Simulation summary

Compound & System & Functional & Remark & Result \\
\hline
La substituting for W at the WSi$_{2}$(110)/Si(001) interface & 1.12×10¹⁴/cm² & DFT (r2SCAN) & another sort of site lies lower; an idealized interface; this method failed its lab check & electron barrier height 0.40 eV; p-type Schottky barrier height 0.38 eV \\
Hf$_{5}$Si$_{3}$/Si(111) contact, with segregated Ge & - & r2SCAN with HSE06 band edges & this method failed its lab check & E$_{c}$ − E$_{F}$ at the interface 0.43 eV; E$_{F}$ − E$_{v}$ at the interface 0.68 eV \\
Zr2Si on AlN(000-1) & - & r2SCAN with HSE06 band edges & this method failed its lab check & E$_{c}$ − E$_{F}$ at the interface 2.14 eV; E$_{F}$ − E$_{v}$ at the interface 3.47 eV \\
C2/m NbSb2(001) on Cmc21 SrBi2Ta2O9(100) & - & r2SCAN+rVV10 with HSE06 band edges & this method failed a lab check: a barrier's change between two metals on one substrate & E$_{c}$ − E$_{F}$ at the interface 0.62 eV; E$_{F}$ − E$_{v}$ at the interface 3.12 eV \\
PtSe$_{2}$(0001) contact to MgV$_{2}$O$_{6}$(001) & - & r2SCAN+rVV10 with HSE06 band edges & this method failed a lab check: a barrier's change between two metals on one substrate & E$_{c}$ − E$_{F}$ at the interface 1.23 eV; E$_{F}$ − E$_{v}$ at the interface 2.75 eV \\
As in place of Si at the interface of PdSi(001) on Si(111) & 1.3×10¹⁴ per cm² & DFT (r2SCAN) & an idealized interface; this method failed its lab check & electron barrier height 0.57 eV; p-type Schottky barrier height 0.21 eV \\
ThP(100) contact to ScPO$_{4}$(110) & - & r2SCAN+rVV10 with HSE06 band edges & this method failed a lab check: a barrier's change between two metals on one substrate & E$_{c}$ − E$_{F}$ at the interface 1.04 eV; E$_{F}$ − E$_{v}$ at the interface 5.67 eV \\
a-B$_{0.9}$P$_{0.1}$O$_{1.6}$ deposited on Si & - & r2SCAN with hybrid band edges & a learned potential made the glass; this method failed its lab check & electron injection barrier 4.052 eV; hole injection barrier 5.343 eV \\
Pnma PtSi(011) on R-3m YOF(01-12) & - & r2SCAN+rVV10 with HSE06 band edges & this method failed a lab check: a barrier's change between two metals on one substrate & E$_{c}$ − E$_{F}$ at the interface 2.13 eV; E$_{F}$ − E$_{v}$ at the interface 4.53 eV \\
MoSi$_{2}$/Si(110) contact, with segregated Pt & - & r2SCAN with HSE06 band edges & this method failed its lab check & E$_{c}$ − E$_{F}$ at the interface 0.78 eV; E$_{F}$ − E$_{v}$ at the interface 0.34 eV \\
EuSi$_{2}$/SiGe(110) contact & - & r2SCAN with HSE06 band edges & - & E$_{c}$ − E$_{F}$ at the interface 0.92 eV; E$_{F}$ − E$_{v}$ at the interface 0.11 eV \\
Pnma TiSi(001) on Cmc21 Ag2GeS3(100) & - & r2SCAN+rVV10 with HSE06 band edges & this method failed a lab check: a barrier's change between two metals on one substrate & E$_{c}$ − E$_{F}$ at the interface 0.98 eV; E$_{F}$ − E$_{v}$ at the interface 0.64 eV \\
Fe(110) on CaWO4(001) (scheelite structure) & - & r2SCAN+rVV10 with HSE06 band edges & - & E$_{c}$ − E$_{F}$ at the interface 1.25 eV \\
ErPt$_{2}$/CdZnTe$_{2}$(110) contact & - & r2SCAN with HSE06 band edges & this method failed its lab check; 4f levels left out & E$_{c}$ − E$_{F}$ at the interface 0.50 eV; E$_{F}$ − E$_{v}$ at the interface 0.97 eV \\
Fd-3m TiW(100) [bcc (100)] on Pm-3m Ca3SnO(100) & - & r2SCAN+rVV10 with HSE06 band edges & this method failed a lab check: a barrier's change between two metals on one substrate & E$_{c}$ − E$_{F}$ at the interface 0.75 eV; E$_{F}$ − E$_{v}$ at the interface -0.51 eV \\
Hf3Ge2 on Si(111) & - & r2SCAN with HSE06 band edges & - & E$_{c}$ − E$_{F}$ at the interface 0.17 eV; E$_{F}$ − E$_{v}$ at the interface 0.95 eV \\
YbSi$_{2}$(11-20) contact to BPO$_{4}$(100) & - & r2SCAN+rVV10 with HSE06 band edges & this method failed a lab check: a barrier's change between two metals on one substrate & E$_{c}$ − E$_{F}$ at the interface 1.13 eV; E$_{F}$ − E$_{v}$ at the interface 8.51 eV \\
WSi$_{2}$/6H-SiC(000-1) contact & - & r2SCAN with HSE06 band edges & this method failed its lab check & E$_{c}$ − E$_{F}$ at the interface 0.98 eV; E$_{F}$ − E$_{v}$ at the interface 1.92 eV \\
Nb3Au on H-terminated diamond(110) & - & r2SCAN with HSE06 band edges & this method failed its lab check & E$_{c}$ − E$_{F}$ at the interface 4.84 eV; E$_{F}$ − E$_{v}$ at the interface 0.46 eV \\
Cmcm ZrSi2(021) on P63/mmc Mg3BN3(10-10) & - & r2SCAN+rVV10 with HSE06 band edges & this method failed a lab check: a barrier's change between two metals on one substrate & E$_{c}$ − E$_{F}$ at the interface 1.62 eV; E$_{F}$ − E$_{v}$ at the interface 0.96 eV \\
AgZn on In2AsP(001) & - & r2SCAN with HSE06 band edges & this method failed its lab check & E$_{c}$ − E$_{F}$ at the interface 0.00 eV; E$_{F}$ − E$_{v}$ at the interface 0.75 eV \\
ML HfSe$_{2}$ in contact with ZrSiSe & - & r2SCAN+rVV10 with HSE06 band edges & this method failed a lab check: a barrier's change between two contacts, against spectra & E$_{c}$ − E$_{F}$ at the interface 0.303 eV; E$_{F}$ − E$_{v}$ at the interface 0.833 eV \\
Ti$_{2}$Pd/6H-SiC(0001) contact & - & r2SCAN with HSE06 band edges & this method failed its lab check & E$_{c}$ − E$_{F}$ at the interface 0.76 eV; E$_{F}$ − E$_{v}$ at the interface 2.15 eV \\
Ni$_{2}$Ga$_{3}$/ZnO(0001) contact & - & r2SCAN with HSE06 band edges & this method failed its lab check & E$_{c}$ − E$_{F}$ at the interface -0.33 eV; E$_{F}$ − E$_{v}$ at the interface 2.83 eV \\